First-principles data

Within DD-PBE0 on HSE06 geometries, the N–Ga complex (N_O–Ga_Zr) in monoclinic ZrO2 (space group P2_1/c, no. 14) (charge +1, spin 1/2, on the O site with 3 Zr at a mean 2.09 Å, about C1 symmetry, nucleus: Zr with 7 O at 2.01 to 2.38 Å and 1 N at 2.95 Å, 2.95 Å from the atom with the most spin) (remark: this charge is never the stable one) is found to have a CQ(⁹¹Zr) of -38.8 MHz and a ∫(ρ↑ − ρ↓) dV over the atom's Voronoi cell of 0.005 electrons. The Zr–Zr complex (Zr_Si–Zr_Si) in α-quartz SiO2 (charge -1, spin 1/2, about C1 symmetry, nucleus: Zr with 4 O at 1.93 to 1.97 Å, part of the defect, 3.06 Å from the atom with the most spin) was studied in DD-PBE0 on HSE06 geometries (remark: not checked against measurements; a lower, rearranged state exists), where its CQ(⁹¹Zr) equals 38.5 MHz. The W–Al complex (W_Hf–Al_Zr) in ordered Hf0.5Zr0.5O2 (space group Pc, no. 7) (polar orthorhombic phase, Hf and Zr in alternate (001) planes, charge -3, spin 1, about C1 symmetry, nucleus: Zr with 7 O at 2.06 to 2.45 Å and 1 W at 2.77 Å, 2.77 Å from the atom with the most spin) was studied in DD-PBE0 on HSE06 geometries (remark: not checked against measurements), where its CQ(⁹¹Zr) equals 32.2 MHz. Within r2SCAN on HSE06 geometries, the Zr–Ti complex (Zr_Hf–Ti_Hf) in HfO2 (space group Pca2_1, no. 29) (charge -2, spin 1, about C1 symmetry, nucleus: Zr with 7 O at 2.03 to 2.35 Å, part of the defect, 3.67 Å from the atom with the most spin) (remark: not checked against measurements; the electron may be partly the host's own) is found to have a CQ(⁹¹Zr) of 18.7 MHz.